r2SCAN with semicore states predicts that an O atom (bonded to 1 In and 2 Ga at 1.88 to 2.17 Å) in a-In–Ga–Zn–O with cation ratio In:Ga:Zn = 3:2:1 (defect-free, quenched sample 1) (remark: such values missed their lab check; a learned potential made the glass) has a C_Q(¹⁷O) of 3.81 MHz.

ωB97M-V//PBE0-D3(BJ) predicts that the gas-phase reaction Pt(dmp)2 → Pt(dmp) + dmp (dmp: 3-dimethylaminopropyl) (remark: not checked against measurements) has an enthalpy of bond dissociation at 298 K of 423.3 kJ mol⁻¹, a Gibbs energy change on reaction at 298 K and 1 bar of 347 kJ mol⁻¹, a Gibbs energy change on reaction at 500 K and 1 bar of 294 kJ mol⁻¹ and a Gibbs energy change on reaction at 700 K and 1 bar of 242 kJ mol⁻¹.

RPBE//rev-vdW-DF2 predicts that cyclo[C(CH2CH3)(SiCl2)CHCHCHCH]* → cyclo[C(CH2CH3)(SiCl)CHCHCHCH]* + Cl* on Ni-terminated δ-Ni2Si(100) (axes b < a < c) has a forward activation barrier from the adsorbed reactant of 0.29 eV.

r2SCAN predicts that an In atom (bonded to 5 O; 3.52 Å from the defect) at an O vacancy (charge +2; the missing O was bonded to 3 In and 1 Zn; nearest metals In at 2.5 Å, In at 2.5 Å, In at 2.6 Å, Zn at 2.7 Å and In at 3.3 Å) in amorphous In-Ga-Zn oxide (In:Ga:Zn = 10:1:1) (remark: such values missed their lab check, which had only other elements; a learned potential made the glass) has a ¹¹⁵In C_Q of -128 MHz and an EFG asymmetry parameter η of 0.61.

a collision-limit estimate on ωB97M(2)//PBE0-D3(BJ) predicts that the gas-phase reaction Sn(NH2)(NMe2)3 → Sn(NMe2)3 + NH2 (remark: not checked against measurements) has a log10 of the upper limit to the high-pressure-limit rate constant (s⁻¹) at 200 °C of -14.8, a log10 of the upper limit to the high-pressure-limit rate constant (s⁻¹) at 300 °C of -9.1 and a log10 of the upper limit to the high-pressure-limit rate constant (s⁻¹) at 400 °C of -5.0.

HSE06 gives missing O atom with Cl added, near the boundary of amorphous SiO2 on amorphous InGaZnO4 (2.2 Å into the amorphous InGaZnO4 from interface 1) (remark: one site in one model; a lower structure may be missing; not checked against measurements) an energy change on passivation, atoms exchanged with Cl2 molecules, Fermi level at midgap of amorphous InGaZnO4 (negative if exothermic) of -1.14 eV and an energy change on passivation from HCl, evolving 1/2 H2, with the Fermi level at midgap of amorphous InGaZnO4 (exothermic < 0) of -0.16 eV.

LAK on r2SCAN geometries gives a Zn atom (with a share of the trapped electrons; neighbours O at 2.01, 2.01 and 2.12 Å; nearest metal Zn at 2.44 Å; 4.29 Å from the defect) at interstitial H (charge -1; as a hydroxyl; nearest metals Zn at 2.2 Å, Zn at 2.4 Å, Zn at 2.4 Å, In at 2.6 Å and Zn at 2.7 Å) in amorphous indium zinc oxide with an atomic In:Zn ratio of 1:3 (remark: such values missed their lab check; a learned potential made the glass; it may ionize in a larger cell; metals trap two of the electrons, and in HSE06 such forms are almost never as stable as charge +1; includes a lasting rearrangement of the glass) a C_Q(⁶⁷Zn) of -19.5 MHz and an EFG asymmetry parameter η of 0.21.

PBEsol gives perovskite PbTiO3 ((001) film at -2% biaxial strain, space group P4mm) (remark: not checked against measurements) a strain energy with respect to the stress-free structure of 8.4 meV per formula unit and an average biaxial stress (+ tensile, − compressive) of 1.8 GPa.